Calculated properties

[HSE06] Y4AsP2Sb [Cmmm] (remark: doubtful: it includes the strain energy of another functional's geometry): energy of mixing ΔE_mix (reference states: Y₄As₃Sb and Y₄P₃Sb, both in space group Cmmm) = 16.90 meV atom⁻¹